We ran HSE06 on CaMg2N2O8 (space group P-3) and found that its calculated band gap is 6.86 eV.